orthorhombic Ta₃CdN (Cmcm, orthorhombic) was studied in PBEsol, where its volume equals 15.3 Å³/atom.